{"formula": "adsorbate-free Ag(111) surface", "case": "ordered monolayer of the carboxylic acid C7H6O2 (R-COOH → RCOO* + ½ H2, R = phenyl), 3.47 molecules per square nanometre, with 1 in the computational cell", "xc": "rev-vdW-DF2", "remark": "this kind of calculation missed its lab check", "monolayer thickness (top atom of the uncoated surface to top atom of the molecules, excluding H) [Å]": 6.6}
{"formula": "pristine InAs (110) facet", "case": "N atom (in H3N2; bonded to 2 H and N, and to In of the surface) of the adsorbed product of the step N2H4 → NHNH2* + H* (N2H4 dissociates at a bond to H), at a coverage of 0.64/nm²", "xc": "PBEsol ΔSCF on r2SCAN+rVV10 geometries", "remark": "its lab check passed, but had no case like this; the product may have lower forms", "E_B(N 1s) (adsorbate-free surface E_vac = 0, calibrated to one experimental line) [eV]": 404.79}